With r²SCAN, we obtain for Rh impurity in IrO$_2$ in P4$_2$/mnm (chemical-potential range limited by precipitation of the pure elements or by vacancies forming spontaneously, without other compounds as competing phases) (remark: this method missed its lab check) an equilibrium activation energy for diffusion by the Ir vacancy mechanism, relative to its most stable site (Ir-rich limit) of 8.46 eV and an activation energy for Ir-vacancy-mediated diffusion at equilibrium under O-rich conditions, referenced to the most stable site of 5.61 eV.

With r²SCAN, we obtain for Ta impurity in IrSi in Pnma (chemical-potential range limited by precipitation of the pure elements or by vacancies forming spontaneously, without other compounds as competing phases) (remark: this method missed its lab check; this route is in doubt) an equilibrium activation energy for diffusion by the Ir vacancy mechanism, relative to its most stable site (Ir-rich limit) of 6.07 eV and an activation energy for Ir-vacancy-mediated diffusion at equilibrium under Si-rich conditions, referenced to the most stable site of 3.50 eV.